Computed values

compound & system & theory & remark & result \\
\hline
α-cristobalite SiO2(101) with 4.9 single silanols per nm² & S atom (in C8H21HfN2S; bonded to H and Hf; accepting an H bond from O) of the adsorbed product of the step O-Hf(NEt2)3* + H2S → O-Hf(NEt2)2(SH)* + HNEt2 (earlier: Hf(NEt2)4 binds at O-H and loses NEt2 as HNEt2), coverage 0.61 per nm² & r2SCAN ΔSCF on r2SCAN+rVV10 geometries & not checked against measurements; the product may have lower forms & S 2p3/2 XPS peak shift in binding energy, referenced to S with 2 bonded H neighbours in H2S vapour -2.76 eV; initial-state contribution to the S 2p3/2 core-level shift relative to S bonded to 2 H in gas-phase H2S -0.78 eV; S 2p3/2 core-level shift minus its initial-state part, relative to S bonded to 2 H in gas-phase H2S -1.98 eV \\
pristine TiN (100) facet & S atom (in FS; bonded to F, and to 2 Ti of the surface) of reacted SF4 (split into FS (on Ti) and 3 × F (on Ti)), adsorbed at an areal density of 0.86/nm² & r2SCAN ΔSCF on r2SCAN+rVV10 geometries & not checked against measurements; other products may be lower & XPS chemical shift of S 2p3/2 vs. S bonded to 4 F in SF4(g) (adsorbate-free surface work function added) -11.99 eV; sulfur 2p3/2 chemical shift (initial-state part, relative to sulfur bonded to 4 F in SF4 vapour, after adding the work function of the surface without adsorbates) -7.66 eV; final-state (FS) term of the S 2p3/2 CLS (ref. S bound to 4 F in SF4 gas, adsorbate-free surface WF added) -4.33 eV \\
bare β-Ga2O3 (010) surface & S atom (bonded to H and C, and to Ga of the surface; donating an H bond to O) of intact adsorbed EtSH, adsorbed at an areal density of 0.73/nm² & PBEsol ΔSCF on r2SCAN+rVV10 geometries & not checked against measurements; the surface is metastable, as it has a lower form; at best metastable, as a reacted form is lower & S 2p3/2 BE shift from S bonded to H and C in ethyl mercaptan vapor 0.41 eV \\